DFT results

amorphous Si₂N₂O substrate exposing 1.7 NH₂, 3.4 OH and 3.4 NH sites per square nanometer, reaction O-[C3H9Si]* + MoCl5 → O-MoCl4* + [C3H9Si]Cl at a full inhibitor layer of (dimethylamino)trimethylsilane (bound by SiMe3(NMe2) + H* → SiC3H9* + C2H7N; 2.5 per nm²), less one molecule per cell,, 1.18 nm² supercell by r2SCAN+rVV10 (remark: one patch of a glass that a learned potential made; the slab has a lower form) → reacting Si-Cl distance at the transition state 3.40 Å, reacting Mo-O distance at the transition state 2.23 Å, reacting Si-O distance at the transition state 2.22 Å, reacting Mo-Cl distance at the transition state 2.31 Å
amorphous SiO₂ surface with an OH density of 4.1 nm⁻², reaction O-[C5H15N2Si]* + MoCl5 → O-MoCl4* + [C5H15N2Si]Cl at a full inhibitor layer of tris(dimethylamino)(methyl)silane (bound by SiMe(NMe2)3 + H* → SiC5H15N2* + C2H7N; 1.4 per nm²), less one molecule per cell,, 1.45 nm² supercell by r2SCAN+rVV10 (remark: one patch of a glass that a learned potential made; the slab has a lower form) → reacting Si-Cl distance at the transition state 2.54 Å, reacting Mo-O distance at the transition state 2.25 Å, reacting Si-O distance at the transition state 2.18 Å, reacting Mo-Cl distance at the transition state 2.37 Å
β-Si₃N₄(0001) with 6.0 OH/nm² and 6.0 NH/nm², reaction O-[C4H12NSi]* + HfCl4 → O-HfCl3* + [C4H12NSi]Cl at a full inhibitor layer of bis(dimethylamino)dimethylsilane (bound by SiMe2(NMe2)2 + H* → SiC4H12N* + C2H7N; 2.0 per nm²), 1.50 nm² supercell by r2SCAN+rVV10 (remark: the slab has a lower form) → reacting Si-Cl distance at the transition state 2.26 Å, reacting Hf-O distance at the transition state 2.18 Å, reacting Si-O distance at the transition state 2.18 Å, reacting Hf-Cl distance at the transition state 2.71 Å
amorphous TiO₂ surface with an OH density of 4.1 nm⁻², reaction O-[C3H9Si]* + HfCl4 → O-HfCl3* + [C3H9Si]Cl at a full inhibitor layer of (dimethylamino)trimethylsilane (bound by SiMe3(NMe2) + H* → SiC3H9* + C2H7N; 3.4 per nm²), less one molecule per cell,, 1.46 nm² supercell by r2SCAN+rVV10 (remark: one patch of a glass that a learned potential made) → reacting Si-Cl distance at the transition state 2.41 Å, reacting Hf-O distance at the transition state 2.06 Å, reacting Si-O distance at the transition state 2.11 Å, reacting Hf-Cl distance at the transition state 2.48 Å
amorphous Al₂O₃ surface with an OH density of 7.2 nm⁻², reaction O-[C6H15Si]* + MoCl5 → O-MoCl4* + [C6H15Si]Cl at a full inhibitor layer of butyl(dimethylamino)dimethylsilane (bound by SiMe2(nBu)(NMe2) + H* → SiC6H15* + C2H7N; 2.7 per nm²), 1.11 nm² supercell by r2SCAN+rVV10 (remark: an unconfirmed saddle; one patch of a glass that a learned potential made; the slab has a lower form) → reacting Si-Cl distance at the transition state 2.47 Å, reacting Mo-O distance at the transition state 1.93 Å, reacting Si-O distance at the transition state 2.15 Å, reacting Mo-Cl distance at the transition state 2.41 Å
amorphous MoO3 with 4.1 OH per nm² (a model of molybdenum's native oxide), reaction O-[C3H9Si]* + HfCl4 → O-HfCl3* + [C3H9Si]Cl at a full inhibitor layer of (dimethylamino)trimethylsilane (bound by SiMe3(NMe2) + H* → SiC3H9* + C2H7N; 2.7 per nm²), 1.46 nm² cell by r2SCAN+rVV10 (remark: an unconfirmed saddle; one patch of a glass that a learned potential made) → reacting Si-Cl distance at the transition state 2.65 Å, reacting Hf-O distance at the transition state 3.84 Å, reacting Si-O distance at the transition state 1.94 Å, reacting Hf-Cl distance at the transition state 2.49 Å
amorphous HfO₂ surface with an OH density of 6.7 nm⁻², reaction O-[C3H9Si]* + MoCl5 → O-MoCl4* + [C3H9Si]Cl at a full inhibitor layer of (dimethylamino)trimethylsilane (bound by SiMe3(NMe2) + H* → SiC3H9* + C2H7N; 2.5 per nm²), 1.19 nm² supercell by r2SCAN+rVV10 (remark: an unconfirmed saddle; one patch of a glass that a learned potential made; other bonds change too) → reacting Si-Cl distance at the transition state 2.38 Å, reacting Mo-O distance at the transition state 1.76 Å, reacting Si-O distance at the transition state 2.12 Å, reacting Mo-Cl distance at the transition state 2.53 Å